Computed values

According to LDA, WFe₂Al [P4/mmm, No. 123] has a calculated band gap of 0.00 eV.
According to HSE06+D3(BJ), neutral antisite tantalum on the tin sublattice (TaSn) (site 2 of 2) in Ta₂Sn₃Se₁₀ [P3̄m1, No. 164] (supercell of 45 atoms) has a density of states within about 0.4 eV of the Fermi level of 0.262 states/eV per atom.
According to GAM, neutral antisite tin on the antimony sublattice (SnSb) in Au₅Sn₂Sb₂ [C2/m, No. 12] (supercell of 27 atoms) has a density of states within about 0.4 eV of the Fermi level of 0.397 states/eV per atom.
At the PBEsol level, Cd substituting for Zn in Mg5Zn [Pmmm] (1 in 12) shows a substitution energy of -0.07 eV.
At the SOGGA level, YAu₂In [P6₃/mmc, No. 194] shows a density of states within about 0.2 eV of the Fermi level of 0.489 states/eV per atom.
According to PBEsol, a tin dopant on a germanium site (SnGe) in Ca₂GeO₄ (calcium orthogermanate) [Fddd, No. 70] (1 out of 4) has a calculated widest gap near the Fermi level of 3.152 eV and a calculated gap between filled and empty levels of 3.152 eV.
At the r2SCAN level, a nickel dopant on a platinum site (NiPt) in PtAl₈ [I4/mmm, No. 139] (1 out of 8) shows a density of states within about 0.4 eV of the Fermi level of 0.372 states/eV per atom.
According to r2SCAN, Co substituting for Nb in Nb3Ir [Pm-3n] (1 in 24) has a density of states within about 0.4 eV of the Fermi level of 0.730 states/eV per atom.
At the PBEsol level, a (110) slab of MgZrPdAg [F4̄3m, No. 216] (d_slab = 4.6 Å) shows a surface energy of 1.38 J/m².
According to r2SCAN-L, orthorhombic LaTiO3 [Pnma] has a density of states within about 0.4 eV of the Fermi level of 0.509 states/eV per atom.
According to DD-r2SCANH, a bismuth dopant on a tellurium site (BiTe) in Cd₂Zn₂Se₃Te [C2, No. 5] (1 out of 4) has a calculated gap between filled and empty levels of 0.000 eV and a largest spin moment on one atom of 0.317 μB.
According to PBEsol+DMFT, TiCr2Te5S [Cm] has a largest lasting moment of a d shell in the paramagnet of 3.192 μB and a largest instantaneous moment of a d shell of 3.445 μB.
At the HISS level, a (101̄0)-cut slab of RuCoCu (around 9 angstroms thick, outermost copper swapped out for nickel) shows a net magnetic moment of 1.22 μB per atom.
According to r2SCAN, In₅NP₃As [Cm, No. 8] has a lattice constant a of 21.32 Å, a lattice constant b of 4.069 Å, a lattice constant c of 5.706 Å, a density of 5.263 g/cm³, a mean distance to the nearest neighbour of 2.415 Å and a β of the conventional cell of 105.5 °.
According to HSE06, a (112̄0) slab of Sc₃S₂ [R3̄m, No. 166] (d_slab = 7.1 Å) has a work function of 3.01 eV.
According to r2SCAN, the (100) surface of NbRhNi [Amm2] (17.3 Å film) has a work function of 4.45 eV.